First-principles data

* Cs2RbTaS4 (P212121): DFT-HSE06 mean atomic volume 36.0 Å^3/atom
* LiTlSe$_{2}$ (P$\bar{4}$m2): DFT-HSE06 calculated energy band gap 1.15 eV
* La$_{6}$NiI$_{10}$ (P$\bar{1}$): r²SCAN+rVV10 total magnetic moment per atom 0.00 μB per atom
* LiLu$_{5}$Ti$_{2}$O$_{12}$ (P$\bar{1}$): r²SCANh mean atomic volume 11.5 Å^3/atom
* AgSbS$_{2}$ (silver antimony disulfide) (C2): r²SCAN+rVV10 formation energy -0.21 eV per atom; vs experimental value: AgSbS2 (phase not stated): formation enthalpy -103 kJ/mol (298 K, EMF)
* Ti$_{2}$TcNi (Fm$\bar{3}$m): DFT-r2SCAN mean atomic volume 14.1 Å^3/atom
* Li$_{4}$MnFe$_{3}$O$_{8}$ (C2/m): r²SCAN+U formation energy -1.97 eV per atom
* La$_{4}$Cu$_{4}$O$_{9}$ (R3m): DFT-r2SCAN (remark: the magnetic order is undecided) total magnetic moment per atom 0.12 μB per atom